Computed values

Mg2NbN3 (C2/c, no. 15) / DD-r2SCANH with spin-orbit coupling / calculated bandgap energy 1.30 eV